Calculated properties

* Cu-site Y in amorphous Cu50Ta50, averaged over sites: PBEsol on r²SCAN geometries (remark: not checked against measurements; a learned potential made the glass; some hops differ from the host atom's; only 2 sites gave a value; sites were chosen for an easy hop of the host's atom) impurity–vacancy binding energy with a neighboring V_Cu (positive values mean attraction) 0.89 eV